| Formula | Symmetry | System | Theory | Remark | Magnetization M [Bohr magnetons per atom] |
|---|---|---|---|---|---|
| CoPt4 | - | (10-11) film, about 7 Å thick ({733} on the underlying cubic axes), with Ir for the outermost Pt | mBEEF | - | 0.63 |
| MoSe2 | Pa-3 | - | r2SCAN | - | 0.68 |
| V4SbSe8(001) | F-43m, no. 216 | 5.1 Å film | optPBE-vdW | - | 0.56 |
| CoPt2Ni | Pmm2 | - | OFR2 | - | 0.83 |
| CaMnF6(010) | C2/m, no. 12 | 5.7 Å film | LDA | - | 0.38 |
| MnFe2CoNi2(110) | P4/mmm, no. 123 | 5.2 Å film | SOGGA | - | 2.09 |
| RbTl2Tb3S6 | C2/m, no. 12 | - | HSE06 | - | 1.50 |
| Ti4In3 | - | (0001) film, about 12 Å thick ({0001} on the underlying hexagonal axes), with Mg for the outermost In | PBEsol | - | 0.20 |
| RbCaVI4Cl2 | C2, no. 5 | - | mBEEF | - | 0.22 |
| TiPd3Zn2 | P4/mmm, no. 123 | - | HSE06 | - | 0.14 |
| Mo2Ru3Ni(11-20) | P-6m2, no. 187 | 4.1 Å film | r2SCAN | - | 0.13 |
| Ru2Co(11-20) | P-6m2, no. 187 | 7.9 Å film | HSEsol | - | 1.19 |
| Ni5Al(010) | Pmmn, no. 59 | 11.1 Å film | PBEsol | - | 0.27 |
| VMnFeCo(110) | F-43m, no. 216 | 8.0 Å film | r2SCAN | doubtful | 1.29 |
| FeRh2Ge | - | (100) film, about 8 Å thick (on the ordered crystal's own axes), with Mn for the outermost Fe | PBEsol | - | 1.00 |
| CuAuO2 | P6_3/mmc, no. 194 | - | r2SCAN+D4 | - | 0.42 |
| Cs4RuO4(100) | I4/m, no. 87 | 12.8 Å film | r2SCAN+D3(BJ) | not the ground state | 0.22 |
| CrTe2I | C2/m, no. 12 | nanosheet, 2 layers | LDA | - | 0.75 |
| NiV2O6(001) | C2/c, no. 15 | 8.0 Å film | r2SCAN | - | 0.22 |
| TiAgIn | C2/m | (100) surface, 14.3 Å film | BEEF-vdW | - | 0.29 |
| CsMnInCl6(11-20) | P312, no. 149 | 13.1 Å film | vdW-DF2 | - | 0.56 |
| V2Pt3Se5Te5 | Cm, no. 8 | - | HSE06+D3(BJ) | - | 0.14 |
| Sc2Mn2Ga2C(100) | C2/m, no. 12 | 8.7 Å film | r2SCAN+rVV10 | - | 0.83 |
| Fe2Ga2S5 | P-3m1, no. 164 | - | r2SCAN | not the ground state | 0.89 |
| CoPd2 | C2/m | (100) surface, 4.8 Å film | HSE06 | - | 0.98 |
| Fe6BSi2 | P-62m, no. 189 | - | r2SCAN | - | 1.49 |
| VIrAl2(110) | Fm-3m, no. 225 | 6.4 Å film | LDA | - | 0.56 |
| Mg2Ga2AlVS6Se2 | Cm, no. 8 | - | WC | - | 0.14 |
| Fe2Pd3Ni | - | (100) slab, about 12 Å thick ({112} on the underlying tetragonal axes), with Ru for the outermost Fe | BLYP | - | 1.23 |
| MnFe3Co | Imm2 | (110) surface, 6.0 Å film | PBEsol | doubtful | 0.91 |
| LaNi9In2(100) | P4/mbm, no. 127 | 4.1 Å film | r2SCAN | - | 0.37 |
| K2FeRuO6 | R3m, no. 160 | - | SCAN+rVV10 | - | 0.19 |